DFT results

Within r2SCAN+rVV10, the reaction C2H5S* + H2 → C2H6S + H* at a full inhibitor layer of diethyl sulfide (bound by Et2S → C2H5S* + C2H5*; 2.7 per nm²) on pristine W(110) (1.48 nm² surface unit cell) (remark: this method missed its lab check on layers' densities and losses; the reference surface relaxed to a lower form) is found to have a reaction energy from the separated reactants to the separated products of 1.75 eV.
Within transition-state theory on optB88-vdW//r2SCAN+rVV10, bis(N,N'-diisopropylacetamidinato)manganese adsorbed on a-Si₃N₄ with 4.3 NH₂/nm² and 4.3 NH/nm² (2.33 nm² surface unit cell) (remark: not checked against measurements; one patch of a glass that a learned potential made; the adsorbed molecule has a nearly broken bond; the slab has a lower form) is found to have a molecular desorption activation energy from the local Arrhenius slope at 250 °C of 1.36 eV, a log10 k_des (k_des in s⁻¹) for desorption of the intact molecule at 150 °C of 5.4, a log10 k_des (k_des in s⁻¹) for desorption of the intact molecule at 250 °C of 8.5, a log10 k_des (k_des in s⁻¹) for desorption of the intact molecule at 350 °C of 10.6 and a log10 k_des (k_des in s⁻¹) for desorption of the intact molecule at 450 °C of 12.1.
Tris(methylcyclopentadienyl)yttrium adsorbed on a full inhibitor layer of (dimethylamino)trimethylsilane (bound by SiMe3(NMe2) + H* → SiC3H9* + C2H7N; 2.8 per nm²), less one molecule per cell, on amorphous SiO₂ surface with an OH density of 4.1 nm⁻² (1.45 nm² surface unit cell) was studied in transition-state theory on HSE06-D3(BJ)//r2SCAN+rVV10 (remark: not checked against measurements; one patch of a glass that a learned potential made; the slab has a lower form; with estimated vibrations), where its molecular desorption activation energy from the local Arrhenius slope at 250 °C equals 0.91 eV, its log10 k_des (k_des in s⁻¹) for desorption of the intact molecule at 150 °C equals 7.3, its log10 k_des (k_des in s⁻¹) for desorption of the intact molecule at 250 °C equals 9.4 and its log10 k_des (k_des in s⁻¹) for desorption of the intact molecule at 350 °C equals 10.8.
Within transition-state theory on optB88-vdW//r2SCAN+rVV10, the reaction Ru(EtCp)2 → Ru(EtCp)* + EtCp* (Ru(EtCp)2 = bis(ethylcyclopentadienyl)ruthenium) at a full inhibitor layer of butanethiol (bound by BuSH → C4H9S* + ½ H2; 7.0 per nm²) on pristine Rh(111) (supercell area 0.99 nm², p_gas = 10 Pa) (remark: not checked against measurements; a surface atom is drawn up, over an unknown barrier; from a constrained structure, not a true saddle; its electronic state is in doubt; r2SCAN+rVV10's magnetism here may be an artefact; the top may be a constrained point on the way into the layer; with estimated vibrations) is found to have an Arrhenius activation energy of the reaction from the adsorbed state at 250 °C of 4.74 eV, a log10 of the rate constant from the adsorbed state in s⁻¹ at 250 °C of -32.7 and a log10 of the reaction probability at 250 °C of -44.0.
Within RPBE//r2SCAN+rVV10, the reaction AlH3(NMe3) → AlH2(NMe3)* + H* (AlH3(NMe3) = trihydrido(trimethylamine)aluminium) on bare TiN(100) (1.16 nm² cell) (remark: r2SCAN+rVV10 missed its lab check on barriers; its electronic state is in doubt) is found to have an activation barrier from the adsorbed state of 1.69 eV and a saddle-point energy relative to the isolated reactants of 0.83 eV.
Si(NCO)4 adsorbed on a full inhibitor layer of (dimethylamino)trimethylsilane (bound by SiMe3(NMe2) → SiC5H14N* + ½ H2; 2.0 per nm²) on bare Mo(110) (1.54 nm² cell) was studied in r2SCAN+rVV10 (remark: not checked against measurements; it binds more strongly between the inhibitors), where its adsorption energy of the intact molecule, negative when bound equals -0.62 eV.
The reaction O-[C3H9Si]* + MoO2Cl2 → O-MoOCl2(O[C3H9Si])* at a full inhibitor layer of (dimethylamino)trimethylsilane (bound by SiMe3(NMe2) + H* → SiC3H9* + C2H7N; 3.3 per nm²), less one molecule per cell, on Si0.5Ge0.5(100), with OH on each dimer's Si and H on its Ge, on alternate sides of the row (1.22 nm² cell) was studied in r2SCAN+rVV10 (remark: one random arrangement of the alloy), where its shorter forming-or-breaking Si-O distance at the TS equals 1.95 Å, its larger reactive Si-O separation at the transition state equals 2.01 Å and its reacting Mo···O separation at the transition state equals 2.08 Å.
Within transition-state theory on ωB97M-V//r2SCAN+rVV10, the reaction O-H* + MoO2(acac)2 → O-MoO2(acac)* + Hacac (MoO2(acac)2 = bis(acetylacetonato)dioxomolybdenum) on hydroxylated monoclinic ZrO2(-111), with 4.5 bridging OH per nm² (1.33 nm² cell, gas at 10 Pa) (remark: r2SCAN+rVV10 missed its lab check on sticking probabilities; includes a rearrangement of the surface; with estimated vibrations) is found to have a log10 of the net rate per site in s⁻¹ at 150 °C, ignoring competing reactions of 3.0, a log10 of the net rate per site in s⁻¹ at 250 °C, ignoring competing reactions of 4.1, a log10 of the net rate per site in s⁻¹ at 350 °C, ignoring competing reactions of 4.1 and a log10 of the net rate per site in s⁻¹ at 450 °C, ignoring competing reactions of 3.9.
The reaction [C6H6N]* + HfCl4 → Cl* + [C6H6N]HfCl3 at a full inhibitor layer of aniline (bound by aniline + OH* → C6H6N* + H2O; 4.6 per nm²) on OH-covered m-HfO₂(1̄11) (terminal hydroxyls: 2.3 nm⁻², bridging hydroxyls: 2.3 nm⁻²) (1.31 nm² surface unit cell) was studied in rev-vdW-DF2//r2SCAN+rVV10 (remark: not checked against measurements), where its reaction energy before product desorption, relative to the separated reactants equals -0.32 eV and its reaction energy from the separated reactants to the separated products equals 0.31 eV.
The reaction Ru(tmm)(CO)3 → Ru(tmm)(CO)2* + CO* (Ru(tmm)(CO)3 = tricarbonyl(trimethylenemethane)ruthenium) at a full inhibitor layer of 1-hexene (bound by BuCHCH2 → C6H11* + ½ H2; 4.4 per nm²), less one molecule per cell, on pristine Ru(0001) (supercell area 1.57 nm², p_gas = 10 Pa) was studied in transition-state theory on optB88-vdW//r2SCAN+rVV10 (remark: not checked against measurements; from a constrained structure, not a true saddle; other bonds change too; the inhibitors move aside, over an unknown barrier; the top may be a constrained point on the way into the layer; the top may be too high; with estimated vibrations), where its log10 of the net rate per site in s⁻¹ at 150 °C, ignoring competing reactions equals -13.8, its log10 of the net rate per site in s⁻¹ at 250 °C, ignoring competing reactions equals -11.3 and its log10 of the net rate per site in s⁻¹ at 350 °C, ignoring competing reactions equals -9.6.
Within transition-state theory on r2SCAN+rVV10, the reaction Si-H* + Ru(PhEt)(Et-chd) → Si-Ru(PhEt)(Et-chd·H)* (Ru(PhEt)(Et-chd) = (1-ethyl-1,4-cyclohexadiene)(ethylbenzene)ruthenium) on 4H-SiC(0001) with 1 ML of H (one atop each surface Si) (supercell area 0.98 nm², p_gas = 10 Pa) (remark: this method missed its lab check on sticking probabilities; a lower path may exist; crowded by its periodic images; its electronic state is in doubt; on the hexagonally stacked one of this polytype's two terraces; the path was followed in a higher electronic state; the product can fall back, so it assumes a further step that takes 1 s; the saddle may be that of another motion; with estimated vibrations) is found to have a log10 of the net rate per site in s⁻¹ at 150 °C, ignoring competing reactions of -28.5, a log10 of the net rate per site in s⁻¹ at 250 °C, ignoring competing reactions of -23.1, a log10 of the net rate per site in s⁻¹ at 350 °C, ignoring competing reactions of -19.4 and a log10 of the net rate per site in s⁻¹ at 450 °C, ignoring competing reactions of -17.3.
Within r2SCAN+rVV10, MoCl5 adsorbed on a full inhibitor layer of butanethiol (bound by BuSH + OH* → C4H9S* + H2O; 5.8 per nm²) on OH-terminated hexagonal La₂O₃(0001) at a coverage of 10.0 OH nm⁻² (1.20 nm² surface unit cell) (remark: the slab has a lower form; the surface has many forms, and lower ones may exist) is found to have a minimum Cl(molecule)–H(inhibitor) distance of 2.95 Å, an elevation of the precursor's Mo above the highest non-hydrogen atom of the undisturbed layer of 3.0 Å and a Bader charge of the adsorbate of -0.21 e.
HfCl4 adsorbed on a full inhibitor layer of (dimethylamino)trimethylsilane (bound by SiMe3(NMe2) → SiC5H14N* + ½ H2; 2.0 per nm²) on pristine tetragonal W₂N(001) adopting the β-Mo₂N structure (1.46 nm² surface unit cell) was studied in transition-state theory on r2SCAN+rVV10 (remark: not checked against measurements; its electronic state is in doubt; the slab has a lower form; with estimated vibrations), where its base-10 logarithm of the Arrhenius A factor for non-dissociative desorption in s⁻¹ at 250 °C equals 18.6.
Within rev-vdW-DF2//r2SCAN+rVV10, the reaction [C6H6N]* + NiCp2 → C5H5* + [C6H6N]Ni(C5H5) (NiCp2 = bis(cyclopentadienyl)nickel) at a full inhibitor layer of aniline (bound by aniline → C6H6N* + ½ H2; 5.4 per nm²) on pristine Cu(111) (1.48 nm² surface unit cell) (remark: not checked against measurements; a surface atom is drawn up, over an unknown barrier; from a constrained structure, not a true saddle) is found to have a saddle-point energy relative to the isolated reactants of 2.46 eV and an activation barrier from the adsorbed state of 2.83 eV.
The reaction O-[C3H9Si]* + InMe3 → O-InMe2* + [C3H9Si]Me (InMe3 = trimethylindium) at a full inhibitor layer of (dimethylamino)trimethylsilane (bound by SiMe3(NMe2) + H* → SiC3H9* + C2H7N; 2.7 per nm²), less one molecule per cell, on amorphous Al₂O₃ surface with an OH density of 7.2 nm⁻² (1.11 nm² surface unit cell) was studied in r2SCAN+rVV10 (remark: one patch of a glass that a learned potential made; the slab has a lower form), where its reacting Si···C separation at the transition state equals 2.99 Å, its reacting In···O separation at the transition state equals 2.61 Å, its reacting Si···O separation at the transition state equals 1.75 Å and its reacting In···C separation at the transition state equals 5.11 Å.
Within transition-state theory on HSE06-D3(BJ)//r2SCAN+rVV10, the reaction O-[C5H13O2Si]* + HfCl4 → O-HfCl3* + [C5H13O2Si]Cl at a full inhibitor layer of trimethoxy(propyl)silane (bound by Si(nPr)(OMe)3 + H* → SiC5H13O2* + CH4O; 2.0 per nm²), less one molecule per cell, on OH-terminated a-WO₃ (4.1 OH/nm²) as a model for tungsten native oxide (supercell area 1.46 nm², p_gas = 10 Pa) (remark: not checked against measurements; a higher saddle may lie on the way; an unconfirmed saddle; one patch of a glass that a learned potential made; the by-product is still bonded; with estimated vibrations) is found to have a log10 of the net rate per site in s⁻¹ at 150 °C, ignoring competing reactions of -16.6, a log10 of the net rate per site in s⁻¹ at 250 °C, ignoring competing reactions of -10.9 and a log10 of the net rate per site in s⁻¹ at 350 °C, ignoring competing reactions of -7.8.